First-principles data

At the hybrid DFT (HSE06) level, rhombohedral Hf2CO2 in R-3m, no. 166 shows a computed minimum direct band gap of 3.02 eV.
According to hybrid DFT (HSE06), trigonal Ac2PtO2 in P-3m1, no. 164 has a computed minimum direct band gap of 2.32 eV, a mass per unit volume of 10.19 g/cm3 and an energy above the convex hull of competing phases of 67 meV/atom.
At the hybrid DFT (HSE06) level, CaBi2F8 in I4/mmm shows a computed minimum direct band gap of 5.37 eV.
At the hybrid DFT (HSE06) level, monoclinic W3Se4Br2Cl2 in Cm, no. 8 shows a computed minimum direct band gap of 1.50 eV.
According to hybrid DFT (HSE06), monoclinic Ba11Sb4Se5 in C2/m, no. 12 has a computed minimum direct band gap of 0.70 eV.
According to HSE06+D3, monoclinic Hg4S3 in C2, no. 5 has a computed minimum direct band gap of 2.01 eV, a computed Eg (with SOC) of 1.81 eV, a mass per unit volume of 9.05 g/cm3 and an energy above the convex hull of competing phases of 21 meV/atom.
At the hybrid DFT (HSE06) level, trigonal WB2PS3 in P-3m1, no. 164 shows a computed minimum direct band gap of 1.78 eV.
At the hybrid DFT (HSE06) level, monoclinic K2CuSbSe4 in C2, no. 5 shows a computed minimum direct band gap of 1.85 eV.
According to hybrid DFT (HSE06), CsLiTeO4 in I-4 has a computed minimum direct band gap of 5.00 eV, a computed Eg (with SOC) of 4.98 eV, a mass per unit volume of 3.79 g/cm3 and an energy above the convex hull of competing phases of 25 meV/atom.
According to hybrid DFT (HSE06), TlCu2VS4 in I-4 has a computed minimum direct band gap of 1.95 eV.
At the r2SCAN+rVV10 level, cubic LiZrPtTl in F-43m, no. 216 shows a computed minimum direct band gap of 1.86 eV.
According to hybrid DFT (HSE06), triclinic (P3N3Br6)(Br2) in P1, no. 1 has a computed minimum direct band gap of 3.72 eV.